DFT results

formula  system  method  remark  Q_Bader(Na) at the initial minimum of the migration path [e]  M_tot at the migration IS [μ_B]  dNN(Na) in the initial state of migration [Å]  strain energy of the glass in the initial state of migration [eV]
an extra Na atom in amorphous Zr2Al2O7  charge +1, mean over cells  r²SCAN  a learned potential made the glass  0.86  0  2.12  0.96